First-principles data

oxygen-vacancy–fluorine complex near the interface of an amorphous SiO₂ film on amorphous InGaZnO₄, a-SiO₂ side of interface 2, d = 0.1 Å by HSE06 (remark: one site in one model; shallow levels aren't counted) → stable defect charge from VBM to CBM of amorphous InGaZnO₄ 1 e
an Al vacancy with added 3 H near the interface of amorphous Al2O3 on amorphous InGaZnO4, 1.8 Å into the amorphous Al2O3 from interface 1 by HISS (remark: one site in one model; shallow levels aren't counted) → stable defect charge from VBM to CBM of amorphous InGaZnO₄ 0.00 e
Sn on Ga's site with added H near the interface of amorphous HfO2 on amorphous InGaZnO4, 1.2 Å into the amorphous InGaZnO4 from interface 1 by r2SCAN (remark: one site in one model; shallow levels aren't counted; includes a wider rearrangement of the stack) → stable defect charge from VBM to CBM of amorphous InGaZnO₄ 2 e